## monoclinic gallia, magnesium-tin pair (Mg_Ga–Sn_Ga), S = 1/2 center of charge +1 and roughly C1 symmetry, on one Ga site coordinated by 6 O at 2.00 Å on average and another by 6 O at 2.00 Å on average
PBEsol on HSE06 geometries results
N↑ − N↓ summed over all Ga atoms: -0.01 electrons
N↑ − N↓ summed over all Mg atoms: 0.00 electrons
N↑ − N↓ summed over all O atoms: 1.02 electrons
N↑ − N↓ summed over all Sn atoms: 0.00 electrons

## wurtzite GaN [P63mc], O on N's site next to a vacancy of N, charge +1, spin 1/2, about Cs symmetry
PBEsol on HSE06 geometries results
N↑ − N↓ summed over all Ga atoms: 0.61 electrons
N↑ − N↓ summed over all N atoms: 0.32 electrons
N↑ − N↓ summed over all O atoms: 0.07 electrons

## zinc-blende GaP [F-43m], N on P's site next to a vacancy of Ga, charge -1, spin 1, about C3v symmetry
DD-PBE0 on HSE06 geometries results
N↑ − N↓ summed over all Ga atoms: 0.19 electrons
N↑ − N↓ summed over all N atoms: 0.01 electrons
N↑ − N↓ summed over all P atoms: 1.80 electrons

## hafnium zirconate [Pc], gallium-titanium pair (Ga_Hf–Ti_Hf), polar o-phase, (001) planes stacked Hf/Zr/Hf/Zr, q = 0, spin state S = 1/2, local symmetry ~C1
r2SCAN on HSE06 geometries results
remark: a lower, rearranged state exists
N↑ − N↓ summed over all Ga atoms: 0.00 electrons
N↑ − N↓ summed over all Hf atoms: -0.01 electrons
N↑ − N↓ summed over all O atoms: 1.05 electrons
N↑ − N↓ summed over all Ti atoms: -0.03 electrons
N↑ − N↓ summed over all Zr atoms: -0.01 electrons